Computed values

compound	space group	case	method	M_tot per cell [μ_B]	maximum spin magnetic moment on a single atom [μ_B]
Li2MgCoF6	R3	Pb dopant on a Li site (6-fold site), on 1 of 8 sublattice sites	DFT (LDA)	11	2.512